[a thermal average over PBEsol's bands (fitted to HSE06's, with spin-orbit coupling)] c-boron arsenide: holes' conductivity mass on HSE06's bands = 0.348 mₑ
[a thermal average over PBEsol's bands (fitted to HSE06's, with spin-orbit coupling)] chalcopyrite In0.5Ga0.5P, carriers: holes: holes' conductivity mass on HSE06's bands = 0.538 mₑ
[a thermal average over PBEsol's bands (fitted to HSE06's, with spin-orbit coupling)] ordered GaSiAsTe0.5Se0.5 (space group P3m1, trigonal), carriers: holes: holes' conductivity mass on HSE06's bands = 0.314 mₑ
[a thermal average over PBEsol's bands (fitted to HSE06's, with spin-orbit coupling)] yttrium disulfide (space group C2/m, monoclinic): holes' conductivity mass on HSE06's bands = 1.211 mₑ
[a thermal average over PBEsol's bands (fitted to HSE06's, with spin-orbit coupling)] LiZrPtIn (space group F-43m, cubic), carriers: holes: holes' conductivity mass on HSE06's bands = 0.894 mₑ
[a thermal average over PBEsol's bands (fitted to HSE06's, with spin-orbit coupling)] ordered W0.5Mo0.5Se2 (space group P-6m2, hexagonal), carriers: holes: holes' conductivity mass on HSE06's bands = 0.520 mₑ
[a thermal average over PBEsol's bands (fitted to HSE06's)] RuOsSi4 (space group Cmce), carriers: holes: holes' conductivity mass on HSE06's bands = 0.211 mₑ
[a thermal average over PBEsol's bands (fitted to HSE06's, with spin-orbit coupling)] beryllium telluride (space group P63mc, hexagonal): holes' conductivity mass on HSE06's bands = 0.439 mₑ
[a thermal average over PBEsol's bands (fitted to HSE06's, with spin-orbit coupling)] ZrAuGa (space group F-43m, cubic), carriers: holes: holes' conductivity mass on HSE06's bands = 1.396 mₑ
[a thermal average over PBEsol's bands (fitted to HSE06's, with spin-orbit coupling)] InAl2Sb3 (space group P3m1, trigonal), carriers: holes: holes' conductivity mass on HSE06's bands = 0.254 mₑ
[a thermal average over PBEsol's bands (fitted to HSE06's)] TlNdSe2 (space group R-3m, rhombohedral), carriers: holes: holes' conductivity mass on HSE06's bands = 0.269 mₑ
[a thermal average over PBEsol's bands (fitted to HSE06's, with spin-orbit coupling)] InGa3Se4 (space group P3m1), carriers: holes: holes' conductivity mass on HSE06's bands = 0.420 mₑ
[a thermal average over PBEsol's bands (fitted to HSE06's, with spin-orbit coupling)] zinc-blende Sn0.5Si0.5, carriers: holes: holes' conductivity mass on HSE06's bands = 0.298 mₑ
[a thermal average over PBEsol's bands (fitted to HSE06's, with spin-orbit coupling)] CdI2-type hafnium diselenide, carriers: holes: holes' conductivity mass on HSE06's bands = 0.362 mₑ
[a thermal average over PBEsol's bands (fitted to HSE06's, with spin-orbit coupling)] zinc(II) selenide (space group P4/nmm, tetragonal), carriers: both: holes' conductivity mass on HSE06's bands = 0.818 mₑ
[a thermal average over PBEsol's bands (fitted to HSE06's, with spin-orbit coupling)] Y3Au3Bi4 (space group I-43d, cubic), carriers: holes: holes' conductivity mass on HSE06's bands = 1.095 mₑ
[a thermal average over PBEsol's bands (fitted to HSE06's)] tungsten sulfoselenide (space group P63mc, hexagonal), carriers: holes: holes' conductivity mass on HSE06's bands = 0.606 mₑ
[a thermal average over PBEsol's bands (fitted to HSE06's, with spin-orbit coupling)] ordered BeTe0.8S0.2 (space group Cc, monoclinic): holes' conductivity mass on HSE06's bands = 0.518 mₑ
[a thermal average over PBEsol's bands (fitted to HSE06's, with spin-orbit coupling)] zinc-blende CdTe (space group F-43m): holes' conductivity mass on HSE06's bands = 0.534 mₑ
[a thermal average over PBEsol's bands (fitted to HSE06's, with spin-orbit coupling)] AgScSe2 (space group P-3m1, trigonal), carriers: holes: holes' conductivity mass on HSE06's bands = 0.331 mₑ
[a thermal average over PBEsol's bands (fitted to HSE06's, with spin-orbit coupling)] AgMg2AlTe4 (space group I-42m, tetragonal), carriers: holes: holes' conductivity mass on HSE06's bands = 0.809 mₑ
[a thermal average over PBEsol's bands (fitted to HSE06's, with spin-orbit coupling)] 6H-silicon carbide (space group P63mc, hexagonal): holes' conductivity mass on HSE06's bands = 1.272 mₑ
[a thermal average over PBEsol's bands (fitted to HSE06's, with spin-orbit coupling)] 2H-Ge0.5Si0.5, carriers: holes: holes' conductivity mass on HSE06's bands = 0.337 mₑ
[a thermal average over PBEsol's bands (fitted to HSE06's)] 2H-MoSe2 (space group P63/mmc): holes' conductivity mass on HSE06's bands = 0.933 mₑ